Bi$_{2}$PN (No. 4) by r²SCAN+rVV10 → net spin moment 0.00 μB per atom
Bi$_{3}$S$_{5}$ (No. 11) by r²SCAN+rVV10 → net spin moment 0.00 μB per atom
NbCr$_{3}$C$_{3}$ (No. 160) by r2SCAN → net spin moment 0.39 μB per atom
Hf$_{3}$W$_{2}$Tc$_{4}$Zn (No. 160) by r2SCAN (remark: the magnetic order is undecided) → net spin moment 0.02 μB per atom